Simulation summary

When ordered Zr$_{0.25}$Ti$_{0.75}$N(010) in C2/m (4.6 Å slab) is calculated with DFT-PBE, the near-Fermi-level density of states (DOS, window half-width ≈ 0.2 eV) is 0.557 states/eV per atom.
We ran r²SCAN+SOC on a thin (110)-oriented layer of GaP (ca. 10 Å thick, outermost phosphorus exchanged for antimony) and found that its EA is 4.1 eV.
When the neutral nitrogen vacancy (next to 3 Al and 1 Sc) in ordered Sc$_{0.5}$Al$_{0.5}$N in P3m1 (pure-element reservoirs, 36-atom supercell) is calculated with BLYP (remark: doubtful: it includes the strain energy of another functional's geometry), the defect formation energy is 4.8 eV.
We ran PET-OMAD-S (machine-learned potential) on the (110) surface of Ti2GaAl in Pmmm (4.6 Å film) and found that its specific surface energy is 1.8 J/m².